r²SCAN on r²SCAN+rVV10 geometries run on bare β-Si3N4 (0001) surface, surface N atom (bonded to 2 Si, and to Si of the adsorbate; 0.3 Å below the adsorbate-free surface's top heavy atom) beside intact adsorbed SiHCl3, adsorption density 0.67 nm⁻² (remark: the surface is metastable, as it has a lower form; at best metastable, as a reacted form is lower) finished: ground-state Bader charge of N = -2.27 e, Bader charge on N in the core-hole state, including the charge of the hole = -1.72 e
r²SCAN on r²SCAN+rVV10 geometries run on Si(100)-(2×1):H with H–Si–Si–H dimers, N atom (in C9H17N2Zr; bonded to 2 C and Zr; one of 2 alike) of the adsorbed product of the step Si-H* + ZrCp(NMe2)3 → Si-Zr(C5H5)(NMe2)2* + HNMe2, adsorption density 0.85 nm⁻² (remark: the product may have lower forms) finished: ground-state Bader charge of N = -1.28 e, Bader charge on N in the core-hole state, including the charge of the hole = -1.20 e, number of electrons gained by the adsorbate on core-hole formation from Bader analysis, which overestimates the charge transfer = 0.20, spread of initial-state N 1s binding-energy shifts over like sites (maximum minus minimum) = 0.27 eV